Formula & Space group & System & Theory & Remark & Result \\
\hline
Zr3WSe6 & R-3 & - & revTPSS & - & density of states within about 0.2 eV of the Fermi level 0.588 states/eV per atom \\
fcc Ir & - & under biaxial strain of -1.5% in the (110) plane & optB88-vdW & - & density of states within about 0.2 eV of the Fermi level 0.953 states/eV per atom; mean Fermi velocity 7.676 10⁵ m/s; energy relative to the unstrained cell 14.88 meV/atom; mean in-plane stress, positive in tension -10.96 GPa \\
C22H19NOSe & P1 & at 1 GPa & r²SCAN+rVV10 & - & theoretical band gap 2.23 eV \\
W3Co2Al3 & P-62m, hexagonal & - & DFT-PBEsol & - & elastic constant C33 419.9 GPa; elastic constant C44 97.26 GPa; Poisson's ratio (Hill average) 0.353; longitudinal speed of sound in a polycrystal 5.229 km/s; transverse speed of sound in a polycrystal 2.493 km/s; elastic Debye temperature 345.4 K \\
Fe2TeS6 & P42/mnm & - & DFT-r2SCAN & - & volume 19.6 Å³/atom \\
Cd3NbAu4 & P4/mmm, tetragonal & - & DFT-HSE06 & - & elastic constant C33 145.1 GPa; elastic constant C44 54.52 GPa; Poisson's ratio (Hill average) 0.356; longitudinal speed of sound in a polycrystal 3.501 km/s; transverse speed of sound in a polycrystal 1.656 km/s; elastic Debye temperature 209.9 K \\
Si2CGe & Cmm2, orthorhombic & ε_[001] = +1%, uniaxial & DFT-r2SCAN & - & density of states within about 0.4 eV of the Fermi level 0.044 states/eV per atom; energy relative to the unstrained cell 0.833 meV/atom; uniaxial stress, positive in tension 1.839 GPa \\
Ag7Ga & Fmmm & - & DFT-r2SCAN & - & bulk modulus 102 GPa \\
Sc4CGa2 & I4/mmm, tetragonal & - & vdW-DF-cx & - & formation energy -0.60 eV/atom \\
HfZrCoSi2 & I-4m2, tetragonal & - & MACE-MPA-0 (machine-learned potential) & without LO-TO splitting & highest zone-center phonon 510 cm-1 \\
HfNi6Ge6 & P6/mmm, hexagonal & - & DFT-HSE06 & - & formation energy -0.37 eV/atom \\
CaLaGeSn & Amm2, orthorhombic & - & DFT-HSE06 & - & transverse speed of sound in a polycrystal 2.566 km/s; elastic Debye temperature 276.9 K \\